Computed values

## thermal ALD of Co on Co(0001) from CoCp(CO)2, then O2, then NH3, doses: 10 Pa for 2 s then 100 Pa for 10 s then 100 Pa for 10 s, with 5 s purges
a mean-field microkinetic model on RPBE//rev-vdW-DF2 (worse than guessing on published processes) results
remark: this model missed its lab check; the model has no sink for the precursor's carbon, so any that stays limits growth; self-limited growth
net per-cycle Co growth at 400 °C: 2.7 atoms/nm²

## amorphous In-Ga-Zn oxide (In:Ga:Zn = 3:1:1), O atom (bonded to 1 In and 2 Ga; 2.97 Å from the defect) at interstitial H (charge -1; as H on metal; nearest metals In at 1.9 Å, In at 1.9 Å, Ga at 3.2 Å, Ga at 3.3 Å and Ga at 3.3 Å)
DFT-r2SCAN results
remark: such values missed their lab check; a learned potential made the glass; usually not the lowest form at this charge
C_Q(¹⁷O): 4.39 MHz
quadrupolar asymmetry: 0.75

## ferroelectric orthorhombic hafnium oxide, zirconium incorporated on the hafnium sublattice neighboring yttrium incorporated on the hafnium sublattice, charge 0, spin 1/2, about C1 symmetry, nucleus: Hf with 7 O at 2.02 to 2.22 Å, 2.2 Å from the atom with the most spin
DFT-HSE06 results
remark: the electron may be partly the host's own; the isotropic part lacks core polarization
hafnium-177 hyperfine interaction tensor eigenvalue closest to zero: -20.9 MHz
intermediate-magnitude principal value of the ¹⁷⁷Hf hyperfine tensor: -22.3 MHz
principal component of A(¹⁷⁷Hf) with the largest absolute value: -24.0 MHz

## amorphous Ga-Zn oxide (Ga:Zn = 1:2), O atom (bonded to 4 Zn; 3.18 Å from the defect) at interstitial H (charge -1; as a hydroxyl; nearest metals Ga at 2.4 Å, Zn at 2.4 Å, Zn at 2.5 Å, Zn at 2.6 Å and Zn at 2.7 Å)
HSE06 on r²SCAN geometries results
remark: such values missed their lab check; a learned potential made the glass; metals trap two of the electrons, and in HSE06 such forms are almost never as stable as charge +1
C_Q(¹⁷O): 2.92 MHz

## Ti segregant at the Ta-terminated Ir(111)/WC-type TaN(0001) coincidence interface, one solute atom per 1.02 nm², with TaN strained 2.7% and 2.7% to fit a 16:13 surface-cell match at 13.9° rotation
RPBE results
remark: the same calculation in r2SCAN missed its lab check; an idealized interface, with no sites tried inside the TaN; the conductor would break within itself first
Rice-Wang change in work of separation per solute atom, solute on the Ir fracture surface (negative if embrittling): -0.36 eV

## zinc blende BeO with Zn on 33.3% of the cation sites, stress-free, one quasi-random Be32Zn16O48 cell
DFT (LDA) results
remark: the same calculation in HSE06 missed its lab check
computed band-gap energy (counting any defect levels): 3.5 eV

## transition state for conversion of WO(OH)2F2 and H2O into WO(OH)3F and HF by homogeneous vapor-phase protonolysis, on the singlet surface
ωB97X-D3(BJ) results
breaking tungsten–fluorine bond distance: 2.34 angstrom
MBO(W–F) for the breaking bond: 0.29
breaking hydrogen–oxygen bond distance: 1.24 angstrom
MBO(H–O) for the breaking bond: 0.46
W-O distance (forming bond): 2.08 angstrom
Mayer bond order of the incipient W···O bond: 0.68

## monoclinic gallium oxide, carbon incorporated on the oxygen sublattice neighboring carbon incorporated on the oxygen sublattice, charge +1, spin 1/2, on the O site with 3 Ga at a mean 1.91 Å and the O site with 3 Ga at a mean 1.91 Å, about Ci symmetry, nucleus: Ga with 3 O at 1.81 to 1.87 Å and 1 C at 1.97 Å, 1.97 Å from the atom with the most spin, mean of 2 alike
DD-PBE0 on HSE06 geometries results
⁶⁹Ga quadrupolar coupling constant C_Q: -18.8 MHz
atomic spin population (Voronoi partitioning): 0.086 electrons

## 4H-SiC(0001) with one OH on every top-layer Si atom, ordered monolayer of the aminosilane C8H21NSi (O-H* + R-SiMe2(NMe2) → O-SiMe2R* + HNMe2, R = butyl), 2.04 molecules/nm², 1 per cell
r²SCAN+rVV10 on rev-vdW-DF2 geometries results
remark: this kind of calculation missed its lab check; on the hexagonally stacked one of this polytype's two terraces; such changes were mostly too negative; the uncoated slab has two close forms, which differ in work function
coating-induced work function change Δφ from the vacuum level shift under flat-band conditions: 0.06 eV

## anatase TiO2(001) hydroxylated to 4.7 terminal OH groups/nm², Ti atom (in C6H16N2Ti; bonded to 2 N, and to 2 O of the surface) of the adsorbed product of the step O-H* + O-Ti(NEtMe)3* → (O)2Ti(NEtMe)2* + HNEtMe (earlier: Ti(NEtMe)4 binds at O-H and loses NEtMe as HNEtMe), adsorbate coverage of 0.78 per nm²
PBEsol ΔSCF on r²SCAN+rVV10 geometries results
remark: its lab check passed, but had no case like this; the real surface's full reconstruction is left out; the product may have lower forms; less sure for a transition metal in a compound
Ti 2p3/2 CLS relative to the substrate component: -1.52 eV

## zinc-blende GaSb (space group F-43m), Si on Sb's site next to a vacancy of Sb, charge 0, C1 symmetry, local vibrational mode: the 2nd highest of 3
DFT-r2SCAN results
fraction of the mode's kinetic energy localized on the defect's Si atom: 0.80
fraction of the mode's kinetic energy on a Ga atom 2.43 Å from the defect's Si atom (larger fraction of 2 such atoms): 0.10
fraction of the mode's kinetic energy on a Ga atom 2.43 Å from the defect's Si atom (smaller fraction of 2 such atoms): 0.09
angular deviation from ⟨110⟩ of the motion of the silicon atom in the defect: 5 deg

## α-cristobalite SiO2(101) surface with 4.9 single silanol groups per nm², band of the umbrella of CH3 bonded to O (2 modes per cell) at the reacting site after the step O-H* + SiPh(OMe)3 → O-SiPh(OMe)2* + MeOH, cell covering 1.6 square nanometres
rev-vdW-DF2 results
remark: not checked against measurements; the product may have lower forms
infrared band strength per cell for out-of-plane polarisation: 0.8 km/mol